Calculations on clinobisvanite (VBiO4) with DFT-PBEsol yield a calculated band gap of 2.1 eV.
With DFT-PBEsol, we obtain for the Ti-Ir-Rh-In compound TiIrRhIn [I-4m2] a bulk modulus B of 216 GPa.
With EAM (force field), we obtain for A15 W (+2.4% (110) biaxial strain, out-of-plane dimension fixed) a lowest q = 0 optical phonon frequency ν_opt (minus sign if imaginary) of 99.10 cm⁻¹.
Calculations on the Ni-Ag compound Ni3Ag [Pm-3m] (in the unit cell of Ni3In) with rVV10 yield a density of states N(E) averaged over approximately EF ± 0.2 eV of 1.419 states/eV per atom, a mean Fermi speed of 2.389 10⁵ m/s, a spin polarization near the Fermi level of -70.80 % and a maximum site-projected spin moment of 0.546 μ_B.